Calculated properties

* B2PN (Amm2): vdW-DF3-opt2 volume per atom 12.2 Å³ per atom
* MnCo2Ga3 (P4/mmm), -3.6% biaxial strain in the (110) plane: PET-OMat-S (machine-learned potential) volume per atom 12.0 Å³ per atom
* Tl2SnPbS3 (Cm): DFT (LDA) volume per atom 25.5 Å³ per atom
* Li2CaMg3Au6 (Cmmm): MACE-MPA-0 (machine-learned potential) volume per atom 18.7 Å³ per atom